DFT results

Calculations on the (101) surface of tetragonal scheelite BiVO4 [I41/a] (9.3 Å film) with DFT (r2SCAN) yield a surface energy γ of 0.40 J/m². With mBEEF, we obtain for FePt4Ni4(1 0 0) [I4/mmm, #139] (film thickness 7.8 Å) (remark: doubtful: it includes the strain energy of another functional's geometry) a surface energy γ of 2.14 J/m². With DFT-PBEsol, we obtain for C-site B (B_{C}) (next to 3 Mo and 3 Zr) in Zr2Mo2C3 [P-1, #2] (1/15 substitution) a ΔE_sub of 0.40 eV. With DFT (r2SCAN), we obtain for Rh4Ni [Immm] an enthalpy of formation of 0.04 eV atom⁻¹.